Computed values

compound & symmetry & system & method & remark & result & experiment \\
\hline
Al3 Cu2 (010) surface & C2/m & d_slab = 8.7 Å & PET-MAD-S 1.6 (machine-learned potential) & - & surface energy 1.28 J/m2 & - \\
NaO & P-62m & - & GGA-PBEsol & - & static dielectric constant 5.8 & - \\
2H-SiC & P63mc & (10-10) surface, 10.6 Å film, hydrogen-capped & GGA-PBEsol & - & ionization potential 4.96 eV & - \\
Ba1 Sn1 & Cmcm & - & MS2 & - & density of states within about 0.2 eV of the Fermi level 0.367 states/eV per atom; mean Fermi velocity 3.479 10⁵ m/s & - \\
TaTiSi2 & - & (100) film, about 10 Å thick (on the ordered crystal's own axes), with Nb for the outermost Ti & LDA & - & density of states within about 0.2 eV of the Fermi level 0.661 states/eV per atom & - \\
Mg1 N1 Se3 & R3̄ & - & PBE+D3(BJ) & - & density of states within about 0.4 eV of the Fermi level 0.183 states/eV per atom & - \\
Ge2 O6 Ti1 (001) surface & C2 & d_slab = 17.6 Å & GGA-PBE & - & ionization potential 8.13 eV & - \\
Cs2 F6 Si1 (110) surface & Fm3̄m & d_slab = 9.4 Å & vdW-DF2 & - & surface energy 0.28 J/m2 & - \\
Co1 Ru1 Si2 (110) surface & P4/mmm & d_slab = 8.2 Å & GGA-PBE & - & mean distance to the nearest neighbour 2.379 Å; distance between the film's outermost nuclei 6.239 Å; shortest distance between two atoms 2.273 Å & - \\
Pt1 Si4 Ti1 Zr2 & Pm & neutral antisite Ti on the Zr sublattice (Ti_Zr) (site 2 of 2), vs. pure elements, 32 atoms/cell & GGA-PBE & - & formation energy 0.40 eV & - \\
S1 Se1 V1 & P3m1 & Br incorporated on the Se sublattice (Br_Se) (site 3 of 4), Br doping level: 25% & GGA-PBEsol & - & density of states within about 0.4 eV of the Fermi level 0.513 states/eV per atom; spin polarisation near the Fermi level -12.98 %; net spin moment of the cell 1.899 μB; largest spin moment on one atom 0.592 μB & - \\
Mg4P2Se & P4/mmm & neutral P vacancy, 28-atom cell & GGA-PBE & - & density of states within about 0.4 eV of the Fermi level 0.239 states/eV per atom & - \\
Al1 As3 Ga5 N3 & Pm & - & PET-MAD-S 1.6 (machine-learned potential) & - & formation energy -0.30 eV/atom & - \\
In1 P1 & - & (001)-cut slab, ca. 14 Å thick & GGA-PBE & - & work function 4.60 eV & - \\
α-quartz SiO₂ (0001) surface & - & d_slab = 5.5 Å & PW91 & doubtful: it includes the strain energy of another functional's geometry & surface energy 2.29 J/m2 & SiO2 (quartz, P3121): mean surface energy 0.78 J/m² (powder) \\
marcasite-type NaO₂ (010) surface & - & d_slab = 8.3 Å & GGA-PBEsol & - & surface energy 0.36 J/m2 & - \\